Relaxed structures from a DFT study of SiHSiH adsorbed on Rh(100)

They can include metastable forms and reference structures, such as a clean host or a free molecule. Learned potentials proposed many of the starting structures, and made any amorphous part.

A slab (H2Rh80Si2), relaxed in rev-vdW-DF2 with the first 48 atoms held:
84
Lattice="10.7803 0 0 0 10.7803 0 0 0 22.5" pbc="T T F"
Rh 0 0 6
Rh 2.695 0 6
Rh 5.39 0 6
Rh 8.085 0 6
Rh 0 2.695 6
Rh 2.695 2.695 6
Rh 5.39 2.695 6
Rh 8.085 2.695 6
Rh 0 5.39 6
Rh 2.695 5.39 6
Rh 5.39 5.39 6
Rh 8.085 5.39 6
Rh 0 8.085 6
Rh 2.695 8.085 6
Rh 5.39 8.085 6
Rh 8.085 8.085 6
Rh 1.347 1.347 7.906
Rh 4.043 1.347 7.906
Rh 6.738 1.347 7.906
Rh 9.433 1.347 7.906
Rh 1.347 4.043 7.906
Rh 4.043 4.043 7.906
Rh 6.738 4.043 7.906
Rh 9.433 4.043 7.906
Rh 1.347 6.738 7.906
Rh 4.043 6.738 7.906
Rh 6.738 6.738 7.906
Rh 9.433 6.738 7.906
Rh 1.347 9.433 7.906
Rh 4.043 9.433 7.906
Rh 6.738 9.433 7.906
Rh 9.433 9.433 7.906
Rh 0 0 9.811
Rh 2.695 0 9.811
Rh 5.39 0 9.811
Rh 8.085 0 9.811
Rh 0 2.695 9.811
Rh 2.695 2.695 9.811
Rh 5.39 2.695 9.811
Rh 8.085 2.695 9.811
Rh 0 5.39 9.811
Rh 2.695 5.39 9.811
Rh 5.39 5.39 9.811
Rh 8.085 5.39 9.811
Rh 0 8.085 9.811
Rh 2.695 8.085 9.811
Rh 5.39 8.085 9.811
Rh 8.085 8.085 9.811
Rh 4.043 1.345 11.728
Rh 9.433 1.347 11.741
Rh 1.359 1.358 11.714
Rh 6.727 1.358 11.714
Rh 1.359 4.032 11.714
Rh 4.043 4.046 11.728
Rh 6.727 4.032 11.714
Rh 9.433 4.043 11.741
Rh 1.349 6.734 11.729
Rh 4.043 6.741 11.74
Rh 6.736 6.734 11.729
Rh 1.349 9.437 11.729
Rh 4.043 9.429 11.74
Rh 6.736 9.437 11.729
Rh 9.433 6.74 11.752
Rh 9.433 9.431 11.752
Rh 0.015 2.695 13.548
Rh 8.07 2.695 13.548
Rh 0.024 0.03 13.591
Rh 2.698 0.008 13.551
Rh 5.387 0.008 13.551
Rh 8.061 0.03 13.592
Rh 2.694 2.695 13.551
Rh 5.391 2.695 13.551
Rh 0.025 5.36 13.591
Rh 2.698 5.383 13.551
Rh 5.387 5.383 13.551
Rh 8.061 5.36 13.592
Rh 2.702 8.085 13.555
Rh 5.383 8.085 13.555
Rh 0.04 8.085 13.689
Rh 8.045 8.085 13.689
Si 9.433 6.646 15.033
Si 9.433 9.524 15.033
H 9.434 6.617 16.535
H 9.434 9.553 16.535
